First-principles data

formula, symmetry, system, theory, remark, result
N/Ag(111) with 13.9 N atoms nm⁻² adsorbed on the originally clean surface, -, 0.86 nm² cell, r²SCAN+rVV10, "a rebuilt layer, which a real surface needn't reach; the slab may be too thin", "mean Bader charge (added N bonded to 6 Ag, with at least one of those over 0.6 Å above it) -1.06 e; mean N-Ag bond length (added N bonded to 6 Ag, with at least one of those over 0.6 Å above it) 2.171 Å"
ruthenium interstitial in amorphous SrTiO3, -, "charge +2, mean over cells", r2SCAN, a learned potential made the glass, Bader charge of Ru (at the transition state of migration) 0.96 e; net spin moment (at the transition state of migration) 1 μB; distance from Ru to its nearest atom (at the transition state of migration) 1.85 Å; strain energy of the glass (at the transition state of migration) 4.38 eV
a-In-Zn-O (cation ratio In:Zn = 5:1), -, "O atom (bonded to 4 In; 3.46 Å from the defect) at an O vacancy holding one H (charge +1; as H on metal; the missing O was bonded to 4 In; nearest metals In at 2.0 Å, In at 2.4 Å, In at 2.5 Å, In at 2.7 Å and Zn at 3.1 Å)", r2SCAN, "not checked against measurements; a learned potential made the glass; without the cell's charged background, about 0.2 eV higher per unit of positive charge; with the core hole its sign may differ", initial-state O 1s binding-energy shift (relative to its element's mean in the defect-free film) 0.00 eV; initial-state O 1s binding-energy shift (relative to the same atom without the defect) 0.03 eV
"AlN(10-10), with one NH2 on each top Al and one H on each top N", -, "reaction N-H* + N-Ti(NH2)3* → (N)2Ti(NH2)2* + NH3 (condensation; following N-H* + TiCl4 → N-TiCl3* + HCl and then N-TiCl3* + NH3 → N-TiCl2(NH2)* + HCl and then N-TiCl2(NH2)* + NH3 → N-TiCl(NH2)2* + HCl and then N-TiCl(NH2)2* + NH3 → N-Ti(NH2)3* + HCl; the grafted Ti is bonded to one NH and one NH2 of the surface), 0.93 nm² cell", r²SCAN+rVV10, -, zero-point correction to the activation barrier -0.06 eV; zero-point correction to the reaction energy (to the separated products) -0.07 eV
amorphous 1:1:2 indium-gallium-zinc oxide, -, "Zn atom (bonded to 4 O; to 3 O without the defect; 2.48 Å from the defect) at interstitial H (charge -1; as a hydroxyl; nearest metals Zn at 2.4 Å, Zn at 2.5 Å, Zn at 2.5 Å, Ga at 2.5 Å and Zn at 2.9 Å)", r2SCAN, "not checked against measurements; a learned potential made the glass; it may ionize in a larger cell; metals trap two of the electrons, and in HSE06 such forms are almost never as stable as charge +1; without the cell's charged background, about 0.2 eV higher per unit of positive charge; with the core hole its sign may differ", initial-state Zn 1s binding-energy shift (relative to its element's mean in the defect-free film) 0.07 eV; initial-state Zn 1s binding-energy shift (relative to the same atom without the defect) -0.49 eV
the reaction CHCHC* → C2H2* + C* on Al-terminated NiAl(100), -, -, harmonic transition-state theory on rev-vdW-DF2, this method missed its lab check on barriers, "log10 of the forward rate constant in s⁻¹ (200 °C) 2.9; log10 of the forward rate constant in s⁻¹ (300 °C) 4.6; log10 of the forward rate constant in s⁻¹ (400 °C) 5.8; log10 of the backward rate constant in s⁻¹ (300 °C, per site at unit coverages) -3.1"
OH-terminated monoclinic ZrO2(001) (7.5 bridging OH nm⁻²), -, "band of the antisymmetric Zr-O stretch of OH bonded to two Zr (2 modes per cell) at the reacting site after the step O-H* + HfCl4 → O-HfCl3* + HCl, 1.1 nm² cell", r²SCAN+rVV10, the product may have lower forms, mean length of the stretching bonds 2.117 Å; Cartesian force constant between the bond's two atoms (along the bond) 6.1 eV/Å²
"free-standing HfO2 slab (parent phase: monoclinic P21/c, orientation: (-111), cation layers: 6)", -, "bare, doped with 2 La for Hf and 1 O vacancy per 44 Å² cell, dopants in the second cation layer", one-shot HSE06 on r²SCAN+rVV10 orbitals and geometries, not checked against measurements; includes a move of the O vacancy to the surface; the k-mesh can miss a band edge, ionisation energy (face near the dopants) 7.61 eV; electron affinity (face near the dopants) 2.13 eV; electron affinity (far face) 2.11 eV; computed band gap (counting any surface states) 5.5 eV
non-crystalline GeSe2, -, "reaction Ge-Se + HBr → Ge-Br + H-Se of one molecule with one Ge-Se bond, lowest found in a search over such bonds", rev-vdW-DF2 on r²SCAN+rVV10 geometries, "barely checked against measurements; a learned potential made the glass; probably about 0.2 eV too low, to judge by coupled cluster on molecules", transition-state energy (relative to the free gas and the empty glass) 0.01 eV
amorphous Y2Si2O7, -, "one He atom, at one cell's bottleneck, in a ring of 3 Y and 3 O atoms, centred 1.88 Å from the nearest atom of the undisturbed glass, closest contact He to O 2.09 Å", transition-state theory on r²SCAN+rVV10, not checked against measurements; a learned potential made the glass; bonds of the glass change; uncertain by an order of magnitude or more; a real film may be far more permeable, "log10 of the permeability in mol/(m s Pa) (that cell's, dilute gas, 25 °C) -34.9; log10 of the permeability in mol/(m s Pa) (that cell's, dilute gas, 200 °C) -27.0; log10 of the permeability in mol/(m s Pa) (that cell's, dilute gas, 400 °C) -23.0; log10 of the permeability in mol/(m s Pa) (that cell's, dilute gas, 900 °C) -19.0"
low quartz (SiO2), -, "O-site C neighboring Li at an interstitial site, charge 0, spin 1/2, about C1 symmetry, nucleus: O with 2 Si at 1.60 Å, 2.79 Å from the atom with the most spin", HSE06, -, net p spin on the atom (in its PAW sphere) 0.013 electrons
*CH3C(CH3)NCHCH2 → *CH3C(CH3)NCHCH + *H on Ni2Al3(10-11) (Al-terminated), -, -, harmonic transition-state theory on optB88-vdW//rev-vdW-DF2, the same calculation in rev-vdW-DF2 missed its lab check on barriers, "log10 of the forward rate constant in s⁻¹ (200 °C) 1.8; log10 of the forward rate constant in s⁻¹ (300 °C) 3.8; log10 of the forward rate constant in s⁻¹ (400 °C) 5.2; log10 of the backward rate constant in s⁻¹ (300 °C, per site at unit coverages) 4.2; log10 of the reaction probability per collision from the gas (300 °C) 0.0"
Cl_O in amorphous Ga-Zn oxide (Ga:Zn = 2:1), -, mean over sites, HSE06, a learned potential made the glass; not checked against measurements, "reaction energy of filling the O vacancy (negative if favourable) (from ½Cl2, charge 0 when empty and +1 when filled, Fermi level at the conduction band minimum) -1.38 eV; reaction energy of filling the O vacancy (negative if favourable) (from ½Cl2, charge +2 when empty and +1 when filled, Fermi level at the conduction band minimum) -2.40 eV"
the reaction Al(hfac)I* → AlI* + hfac* on Al/Cu-terminated η2-CuAl(001) (axes b < c < a), -, hfac: hexafluoroacetylacetonate, harmonic transition-state theory on r²SCAN+rVV10//rev-vdW-DF2, "the same calculation in rev-vdW-DF2 missed its lab check on barriers; the barrier may be too low, as DFT didn't follow the whole path", "log10 of the forward rate constant in s⁻¹ (200 °C) -7.3; log10 of the forward rate constant in s⁻¹ (300 °C) -3.6; log10 of the forward rate constant in s⁻¹ (400 °C) -1.1; log10 of the backward rate constant in s⁻¹ (300 °C, per site at unit coverages) 5.9"
film of Hf0.5Zr0.5O2 on SiO2-covered Si(001), -, Hf atom (bonded to 5 O at 1.98 to 2.48 Å; 1.9 Å from the defect's centre; 0.8 Å into the amorphous SiO2 from the SiO2/Hf0.5Zr0.5O2 interface nearest the channel's lower face) at an O vacancy (charge 0; 0.1 Å into the amorphous SiO2 from the SiO2/Hf0.5Zr0.5O2 interface nearest the channel's lower face) in a stack, PBEsol ΔSCF on HSE06 geometries, atoms' shifts narrowly missed their lab check; one small model of the interface; a final state kept from drawing electrons into an empty level; the frozen core made Hf's shifts 21% too large in test molecules; includes this model's interface dipole, core-level Hf 4f binding-energy shift (relative to the mean line inside the amorphous Hf0.5Zr0.5O2 without the defect) -0.36 eV; initial-state part of the Hf 4f shift (relative to the mean line inside the amorphous Hf0.5Zr0.5O2 without the defect) -0.19 eV; final-state (screening) part of the Hf 4f shift (relative to the mean line inside the amorphous Hf0.5Zr0.5O2 without the defect) -0.17 eV
"dicobalt hexacarbonyl tert-butylacetylene adsorbed on fluorinated bixbyite Y2O3(111), with 3.1 bridging F per nm²", -, "coverage 0.52 per nm², intact", r²SCAN+rVV10, a bond of the surface opens, shortest bond from adsorbate Co to surface Y 3.38 Å; shortest bond from adsorbate C to surface Y 2.73 Å; shortest bond from adsorbate O to surface Y 2.36 Å; shortest bond from adsorbate C to surface O 1.26 Å; largest change in C-O bond length on adsorption 0.199 Å; largest change in Co-C bond length on adsorption 0.153 Å
Ge(110):H (1 H per top Ge), -, "etch step (*Ge)(*GeH)2GeH + Cl2(g) → (*Ge)(*GeH)GeHCl + *GeHCl (Cl2 breaking the Ge-Ge chain bond), 1.36 nm² cell", rev-vdW-DF2//r²SCAN+rVV10, not checked against measurements, reaction energy (from the separated reactants to the product) -1.64 eV
individual Pd adatom at the Pt(111) B-step with triangular microfacets, -, -, transition-state theory on PBEsol, the same calculation in r2SCAN+rVV10 missed its lab check on barriers, rate per path of descending the step by a hop (25 °C) 39 s⁻¹; rate per path of descending the step by a hop (100 °C) 5700 s⁻¹; rate per path of descending the step by a hop (250 °C) 1.7e+06 s⁻¹; rate per path of descending the step by a hop (400 °C) 3.9e+07 s⁻¹
amorphous In-Ga-Zn oxide (In:Ga:Zn = 10:1:1), -, "O atom (bonded to 4 In; 2.46 Å from the defect) at an O vacancy (charge +2; the missing O was bonded to 3 In; nearest metals In at 1.8 Å, In at 2.4 Å, In at 2.5 Å, In at 3.2 Å and In at 3.3 Å)", HSE06 on r²SCAN geometries, "such values missed their lab check; a learned potential made the glass; the sign means little, as η is near 1", quadrupole coupling C_Q of ¹⁷O -2.08 MHz
cleavage of C2H5* into CH3CH* and H* on the Al/Cu-terminated (101) surface of θ-phase CuAl2, -, -, harmonic transition-state theory on r²SCAN+rVV10//rev-vdW-DF2, the same calculation in rev-vdW-DF2 missed its lab check on barriers, "log10 of the forward rate constant in s⁻¹ (200 °C) 0.8; log10 of the forward rate constant in s⁻¹ (300 °C) 2.9; log10 of the forward rate constant in s⁻¹ (400 °C) 4.3; log10 of the backward rate constant in s⁻¹ (300 °C, per site at unit coverages) 6.6"
vapor-phase elimination of atomic H from BH2(NiPr2) to give BH(NiPr2), -, -, PBE0-D3(BJ)//ωB97X-D3(BJ), not checked against measurements, bond dissociation energy at 0 K 4.31 eV
W, Im-3m, "ordered P-for-W substitution (1 per 16 W sites), neutral W15P cell of symmetry Pm-3m, in tension along [100], other stresses relaxed", r2SCAN, -, distance between the W-W neighbours that the load stretches most (at 0% tensile strain) 3.165 Å; distance between the W-W neighbours that the load stretches most (at 1% tensile strain) 3.195 Å; distance between the W-W neighbours that the load stretches most (at 2.5% tensile strain) 3.241 Å; distance between the W-W neighbours that the load stretches most (at 5% tensile strain) 3.318 Å; distance between the W-W neighbours that the load stretches most (at 7.5% tensile strain) 3.395 Å; distance between the W-W neighbours that the load stretches most (at 10% tensile strain) 3.470 Å
Nb3Al, Pm-3n, "unsupported nanowire of diameter 0.77 nm with its axis along [111], made, 24 atoms per repeat, as Al6Nb18, 300 K, current along the wire", PBEsol + non-self-consistent spin-orbit coupling on rescaled r²SCAN geometries, not checked against measurements; functionals differ widely on its moments; very sensitive to the Fermi level, ballistic conductance 5.01 G₀; ballistic conductance per cross-sectional area 0.841 ×10¹⁵ S/m²; ratio to the bulk's ballistic conductance per area 0.889; ratio to the bulk's conductivity (at the same constant relaxation time) 0.839
"bare, unpassivated (100) TiN", -, "N atom (bonded to 2 C and Sn, and to Ti of the surface) of intact adsorbed Sn(NMe2)4, coverage 0.86 per nm²", r²SCAN+rVV10, "at best metastable, as a reacted form is lower", bond length N-C 1.48 Å; bond length N-Sn 2.12 Å; bond length N-Ti (to the surface) 2.53 Å; height above the adsorbate-free surface's top heavy atom 2.4 Å